Task: estimate the GGA-PBE result for LiFe₂ZnAs₂ (P4mm, tetragonal) (+2% strain along the [001] axis, no transverse cell relaxation).
Answer: mean nearest-neighbor separation 2.442 angstrom, shortest Fe nearest-neighbour distance 2.352 angstrom and first-shell Fe bond distance (max.) 2.744 angstrom

Task: estimate the GGA-PBEsol result for WMo₃Ir₂Pt₂ (Pmm2, orthorhombic) (+3.6% strain along the [010] axis, no transverse cell relaxation).
Answer: mean nearest-neighbor separation 2.742 angstrom, shortest Mo nearest-neighbour distance 2.741 angstrom and first-shell Mo bond distance (max.) 2.834 angstrom

Q: What does rev-vdW-DF2 give for ScB₂P₃ (Cmcm, orthorhombic) (with the lattice vectors of AlB₂P₃)?
A: The mean nearest-neighbor separation is 1.891 angstrom and the mean bond length between the Sc site and its 3 nearest neighbours is 2.343 angstrom.

Q: What does r²SCAN give for Ba2HfZrO6 (P4/mmm) (on the lattice of Pb2HfZrO6)?
A: The mean nearest-neighbor separation is 2.239 angstrom and the mean bond length between the Ba site and its 4 nearest neighbours is 2.917 angstrom.

Task: estimate the PBE+D3(BJ) result for InGaS2 (P63mc) (on the lattice of InGaSe2).
Answer: mean nearest-neighbor separation 2.492 angstrom and mean bond length between the S site and its 3 nearest neighbours 2.492 angstrom

Task: estimate the r²SCAN result for strontium copper tellurate (I4/m, tetragonal) (+2.4% biaxial strain parallel to (001), zero out-of-plane strain).
Answer: mean nearest-neighbor separation 2.097 angstrom, shortest O nearest-neighbour distance 1.918 angstrom and first-shell O bond distance (max.) 2.033 angstrom

Task: estimate the r²SCAN result for HfRhGe (P6̄2m, hexagonal) (+2.25% biaxial strain parallel to (0001), zero out-of-plane strain).
Answer: mean nearest-neighbor separation 2.646 angstrom, shortest Ge nearest-neighbour distance 2.567 angstrom and first-shell Ge bond distance (max.) 2.854 angstrom

Q: What does GGA-PBEsol give for beta1-NiZn (P4/mmm) (+3% uniaxial strain along [100], other dimensions held)?
A: The mean nearest-neighbor separation is 2.505 angstrom, the shortest Ni nearest-neighbour distance is 2.505 angstrom and the first-shell Ni bond distance (max.) is 2.749 angstrom.

Q: What does GGA-PBE give for chalcopyrite CuGaSe2 (I-42d) (+3% biaxial strain in the (001) plane, other dimensions held)?
A: The mean nearest-neighbor separation is 2.500 angstrom, the shortest Ga nearest-neighbour distance is 2.520 angstrom and the first-shell Ga bond distance (max.) is 2.520 angstrom.

Q: What does GGA-PBEsol give for ordered GaSb₀.₇₅As₀.₂₅ (P4̄3m, cubic) (with the lattice vectors of In₄Sb₃As)?
A: The mean nearest-neighbor separation is 2.736 angstrom and the mean bond length between the Ga site and its 4 nearest neighbours is 2.779 angstrom.

Task: estimate the r²SCAN result for Ta2Zr4CN5 (P3m1) (on the lattice of Ta2Mo4CN5).
Answer: mean nearest-neighbor separation 2.174 angstrom and mean bond length between the Zr site and its 6 nearest neighbours 2.231 angstrom

Task: estimate the DFT-LDA result for SmPd₂Ga₂ (I4/mmm, tetragonal) (+2% biaxial strain parallel to (110), zero out-of-plane strain).
Answer: mean nearest-neighbor separation 2.633 angstrom, shortest Pd nearest-neighbour distance 2.502 angstrom and first-shell Pd bond distance (max.) 2.502 angstrom

Task: estimate the rev-vdW-DF2 result for BaPbO₂ (Pma2, orthorhombic) (+3% strain along the [100] axis, no transverse cell relaxation).
Answer: mean nearest-neighbor separation 2.367 angstrom, shortest O nearest-neighbour distance 2.244 angstrom and first-shell O bond distance (max.) 2.252 angstrom

Q: What does GGA-PBEsol give for a 2D form of HfMoS₄ (with the lattice vectors of TiMoS₄)?
A: The mean nearest-neighbor separation is 2.419 angstrom, the thickness between the outermost atoms is 3.275 angstrom and the mean bond length between the Hf site and its 6 nearest neighbours is 2.494 angstrom.

Q: What does GGA-PBE give for cesium lead iodide (Pm3̄m, cubic) (with the lattice vectors of CsPbBr₃)?
A: The mean nearest-neighbor separation is 3.252 angstrom and the mean bond length between the I site and its 2 nearest neighbours is 3.003 angstrom.

Task: estimate the GGA-PBEsol result for a 2D form of ordered W₀.₅Mo₀.₅Se₂.
Answer: mean nearest-neighbor separation 2.520 angstrom, thickness between the outermost atoms 3.340 angstrom, length of lattice vector a 3.271 angstrom, b-axis length 5.667 angstrom and mean bond length between the Se site and its 3 nearest neighbours 2.521 angstrom

Q: What does rev-vdW-DF2 give for manganese(II) bromide (C2/m, monoclinic) ([010]–[001] shear strain: +1.5%)?
A: The mean nearest-neighbor separation is 2.671 angstrom, the shortest Mn nearest-neighbour distance is 2.671 angstrom and the first-shell Mn bond distance (max.) is 2.684 angstrom.

Task: estimate the GGA-PBEsol result for Ni₂CuAl₃ (Pm, monoclinic) (+1.5% biaxial strain parallel to (100), zero out-of-plane strain).
Answer: mean nearest-neighbor separation 2.473 angstrom, shortest Cu nearest-neighbour distance 2.520 angstrom and first-shell Cu bond distance (max.) 2.831 angstrom

Task: estimate the PBE+D3(BJ) result for AlGa₃B₄N₄P₄ (P6̄m2, hexagonal) (with the lattice vectors of AlGa₃B₄N₄As₄).
Answer: mean nearest-neighbor separation 1.888 angstrom and mean bond length between the P site and its 3 nearest neighbours 1.895 angstrom

Q: What does r²SCAN give for NaBiSe2 (R-3m) (on the lattice of AgBiSe2)?
A: The mean nearest-neighbor separation is 2.916 angstrom and the mean bond length between the Na site and its 6 nearest neighbours is 2.913 angstrom.

Q: What does r²SCAN give for Ta₅NbN₃ (Cm, monoclinic) (+2% biaxial strain parallel to (001), zero out-of-plane strain)?
A: The mean nearest-neighbor separation is 2.175 angstrom, the shortest N nearest-neighbour distance is 2.168 angstrom and the first-shell N bond distance (max.) is 2.208 angstrom.

Q: What does GGA-PBE give for Y₄Sb₂O (I4/mmm, tetragonal) (with the lattice vectors of Lu₄Sb₂O)?
A: The mean nearest-neighbor separation is 2.684 angstrom and the d_avg (Y site to first-shell neighbours) is 2.896 angstrom.

Q: What does GGA-PBEsol give for CuHfTiBi₃ (Pmm2, orthorhombic) ([001]–[100] shear strain: +4.5%)?
A: The mean nearest-neighbor separation is 2.869 angstrom, the shortest Ti nearest-neighbour distance is 2.841 angstrom and the first-shell Ti bond distance (max.) is 3.017 angstrom.

Q: What does GGA-PBE give for In₄Ga₃PAs₆ (R3m, rhombohedral) (-1.5% strain along the [0001] axis, no transverse cell relaxation)?
A: The mean nearest-neighbor separation is 2.532 angstrom, the shortest In nearest-neighbour distance is 2.555 angstrom and the first-shell In bond distance (max.) is 2.652 angstrom.

Q: What does GGA-PBEsol give for AuCuSn₂ (P3̄m1, trigonal) (+3% strain along the [0001] axis, no transverse cell relaxation)?
A: The mean nearest-neighbor separation is 2.719 angstrom, the shortest Sn nearest-neighbour distance is 2.733 angstrom and the first-shell Sn bond distance (max.) is 2.850 angstrom.

Q: What does GGA-PBE give for Ti₃HfCN₃ (R3m, rhombohedral) (+2% biaxial strain parallel to (0001), zero out-of-plane strain)?
A: The mean nearest-neighbor separation is 2.191 angstrom, the shortest C nearest-neighbour distance is 2.190 angstrom and the first-shell C bond distance (max.) is 2.260 angstrom.

Q: What does r²SCAN give for ordered AlTe₀.₅S₀.₅ (Fmmm, orthorhombic) (with the lattice vectors of Ga₂TeS)?
A: The mean nearest-neighbor separation is 2.598 angstrom and the d_avg (Al site to first-shell neighbours) is 3.170 angstrom.

Task: estimate the GGA-PBE result for W₂MoO₉ (Cmmm, orthorhombic) ([100]–[010] shear strain: +2.25%).
Answer: mean nearest-neighbor separation 1.905 angstrom, shortest W nearest-neighbour distance 1.897 angstrom and first-shell W bond distance (max.) 1.940 angstrom

Q: What does GGA-PBEsol give for magnesium carbonate (R3̄c, rhombohedral) (with the lattice vectors of MgSiO₃)?
A: The mean nearest-neighbor separation is 1.444 angstrom and the mean bond length between the C site and its 6 nearest neighbours is 2.015 angstrom.

Q: What does PBE+D3(BJ) give for 1T-hafnium diselenide ([112̄0]–[0001] shear strain: +2.25%)?
A: The mean nearest-neighbor separation is 2.664 angstrom, the shortest Hf nearest-neighbour distance is 2.664 angstrom and the first-shell Hf bond distance (max.) is 2.667 angstrom.

Task: estimate the GGA-PBE result for HfZrO4 (Cmmm) (+3% uniaxial strain along [001], other dimensions held).
Answer: mean nearest-neighbor separation 2.119 angstrom, shortest Zr nearest-neighbour distance 2.132 angstrom and first-shell Zr bond distance (max.) 2.143 angstrom

Task: estimate the PBE+D3(BJ) result for ordered Mo₀.₂₅W₀.₇₅Te₂ (Pm, monoclinic) (-3.6% strain along the [100] axis, no transverse cell relaxation).
Answer: mean nearest-neighbor separation 2.729 angstrom, shortest Te nearest-neighbour distance 2.708 angstrom and first-shell Te bond distance (max.) 2.788 angstrom